Simulation summary

With r2SCAN, we obtain for an amorphous Hf$_{0.6}$Al$_{0.4}$O$_{1.8}$/AlGaAs$_2$ gate stack (remark: a learned potential made the glass; this method failed its lab check) a mass density of the insulator of 6.799 g/cm³ and a gate dielectric optical permittivity ε$_{opt}$ of 3.499.

Calculations on an amorphous B$_{0.6}$Ba$_{0.4}$O$_{1.3}$/GaN gate stack with r2SCAN (remark: a learned potential made the glass) yield a mass density of the insulator of 3.440 g/cm³ and a gate dielectric optical permittivity ε$_{opt}$ of 2.477.

With r2SCAN, we obtain for an amorphous La$_{0.9}$Ti$_{0.1}$O$_{0.94}$N$_{0.4}$/4H-SiC gate stack (remark: a learned potential made the glass) a mass density of the insulator of 5.750 g/cm³ and a gate dielectric optical permittivity ε$_{opt}$ of 4.949.

Calculations on an amorphous La$_{0.9}$Sr$_{0.1}$O$_{1.45}$/Si gate stack with r2SCAN (remark: a learned potential made the glass; this method failed its lab check) yield a mass density of the insulator of 5.622 g/cm³ and a gate dielectric optical permittivity ε$_{opt}$ of 3.920.